First-principles data

Zr₂NS₂Cl in P3̄m1, temperature: 300 | r2SCAN+rVV10 | highest directional κ_L at 300 K (r2SCAN+vdW) 15.6 W m⁻¹ K⁻¹ | r2SCAN-BTE orientationally averaged lattice thermal conductivity at 300 K in the isotopically pure limit 11.10 W m⁻¹ K⁻¹ | fractional four-phonon contribution to the inverse lifetime of heat-carrying phonons at 300 K from Boltzmann transport theory at the r2SCAN level 7 % | Λ at κ_cum/κ_L = 0.5 (r2SCAN phonon BTE, 300 K) 46.3 nm
LaOs₂Si₂ in I4/mmm | r2SCAN+rVV10 | volume 17.8 Å3/atom